Simulation summary

r2SCAN run on Ca2Pd4AlSn3 [P-4m2, No. 115] finished: wavelength (dip in reflectance) = 620 nm, reflectance (dip in reflectance) = 64 %
r2SCAN run on ZrTi2Fe3 [P4/mmm] finished: wavelength (dip in reflectance) = 440 nm, reflectance (dip in reflectance) = 48 %
r2SCAN run on Ba2Pd4SnAs3 [P-4m2, No. 115] finished: wavelength (dip in reflectance) = 470 nm, reflectance (dip in reflectance) = 22 %
r2SCAN+rVV10 run on Yb2CdSb2 [Cmc21] finished: wavelength (dip in reflectance) = 710 nm, reflectance (dip in reflectance) = 32 %
r2SCAN+rVV10 run on K4P3 [Cmcm, No. 63] finished: wavelength (dip in reflectance) = 600 nm, reflectance (dip in reflectance) = 12 %
r2SCAN run on Sr2ZnGe2Si [P6_3/mmc, No. 194] finished: wavelength (dip in reflectance) = 480 nm, reflectance (dip in reflectance) = 45 %
r2SCAN run on BaAg4 [Fmmm, No. 69] finished: wavelength (dip in reflectance) = 630 nm, reflectance (dip in reflectance) = 58 %
r2SCAN run on NH4AgCl3 [P-4m2] finished: wavelength (dip in reflectance) = 410 nm, reflectance (dip in reflectance) = 0.0 %
r2SCAN run on SrLa2YCo [P4/mmm, No. 123] finished: wavelength (dip in reflectance) = 630 nm, reflectance (dip in reflectance) = 49 %
r2SCAN run on Fe2TaSn [Fm-3m, No. 225] finished: wavelength (dip in reflectance) = 510 nm, reflectance (dip in reflectance) = 45 %
r2SCAN run on AcPd2Al3 [P6/mmm, No. 191] finished: wavelength (dip in reflectance) = 720 nm, reflectance (dip in reflectance) = 54 %
r2SCAN run on Cu2AsSeS2 [Cmc21] finished: wavelength (dip in reflectance) = 690 nm, reflectance (dip in reflectance) = 21 %